{"compound": "Co2Pt2NiAl", "space_group": "P4mm", "method": "PBEsol+DMFT", "maximum PM-phase persistent d-shell moment [Bohr magnetons]": 1.415, "largest instantaneous d-shell magnetic moment [Bohr magnetons]": 1.839, "quasiparticle mass enhancement": 2.510}
{"compound": "MgCuZnCdSe4", "space_group": "I-4", "system": "at 4 GPa", "method": "HSE", "density of states within about 0.2 eV of the Fermi energy [states/eV per atom]": 0.507}
{"compound": "ordered Sr5Mg0.5Cd0.5", "space_group": "I4/mmm", "method": "r²SCAN", "mean atomic volume [Å³/atom]": 49.3}
{"compound": "Ag6TaNbS8", "space_group": "P-4m2", "method": "GGA-PBEsol", "calculated energy gap [eV]": 1.66}
{"compound": "MgRuO4", "space_group": "Pnc2", "system": "-0.8% biaxial strain in the (001) plane", "method": "r²SCAN", "mean atomic volume [Å³/atom]": 10.5}
{"compound": "SnPb5Te6", "space_group": "P-31m", "method": "GFN1-xTB (tight binding)", "remark": "without LO-TO splitting", "highest Γ-point phonon frequency [cm-1]": 168}
{"compound": "InAu2AsSe4", "space_group": "P1", "method": "GGA-PBEsol", "calculated E_g (direct) [eV]": 0.854}
{"compound": "Ti2InC", "space_group": "P63/mmc", "system": "-2.25% uniaxial strain along [0001], other dimensions held", "method": "LDA (VWN)", "density of states within about 0.2 eV of the Fermi energy [states/eV per atom]": 0.316}
{"compound": "BeCdHg3Te5", "space_group": "P1", "method": "GGA-PBEsol", "remark": "doubtful: the gap is so narrow that the bands may be inverted", "m_e* [mₑ]": 0.02}
{"compound": "RuBiSe", "space_group": "P21/c", "method": "PET-OMAD-S (machine-learned potential)", "mean atomic volume [Å³/atom]": 20.7}
{"compound": "HfIrCu", "space_group": "Cmcm", "system": "+1.6% biaxial strain in the (010) plane", "method": "GGA-PBEsol", "density of states within about 0.2 eV of the Fermi energy [states/eV per atom]": 0.590, "energy difference ΔE with respect to the unstrained lattice [meV per atom]": 6.966, "mean in-plane stress (negative in compression) [GPa]": 4.346}
{"compound": "CoNiGe4", "space_group": "R-3m", "system": "at 2.5 GPa", "method": "r²SCAN", "mean atomic volume [Å³/atom]": 14.6}
{"compound": "Sc3Ni2Ga", "space_group": "P4/mmm", "method": "HSE", "C33 [GPa]": 181.8, "C44 [GPa]": 58.15, "ν_H": 0.261, "polycrystalline longitudinal sound velocity [km s⁻¹]": 5.816, "aggregate shear-wave velocity V_S [km s⁻¹]": 3.309, "Debye temperature from elastic constants [K]": 427.9}
{"compound": "Na3NbS2Se2", "space_group": "Fmm2", "method": "OFR2", "m_e* [mₑ]": 1.57}
{"compound": "MgZn2SeTe2", "space_group": "I-4m2", "method": "r²SCAN", "mean atomic volume [Å³/atom]": 28.1}
{"compound": "Mg2BeTe3", "space_group": "Cc", "method": "r²SCAN", "remark": "without LO-TO splitting", "highest Γ-point phonon frequency [cm-1]": 421}